DFT results

r2SCAN on HSE06 geometries gives In on Sn's site next to In on Sn's site in rutile SnO2 [P42/mnm] (charge -1, spin 1/2, about Cs symmetry, nucleus: Sn with 6 O at 2.04 to 2.07 Å, 4.89 Å from the atom with the most spin, mean of 2 alike) (remark: the isotropic part lacks core polarization) an a_iso(¹¹⁹Sn) of 21.2 MHz and an anisotropic ¹¹⁹Sn hyperfine coupling constant b (A∥ = a + 2b) of -0.49 MHz.